Computed values

r2SCAN predicts that an In atom (bonded to 5 O; 2.92 Å from the defect) at an O vacancy holding two H (charge 0; as two H on metals; the missing O was bonded to 3 In; nearest metals In at 1.8 Å, In at 2.2 Å, In at 2.3 Å, In at 3.1 Å and In at 3.3 Å) in amorphous oxide of In and Zn in the atomic ratio 5:1 (remark: such values missed their lab check, which had only other elements; a learned potential made the glass; includes a lasting rearrangement of the glass) has a C_Q(¹¹⁵In) of -252 MHz and a ηQ of 0.71.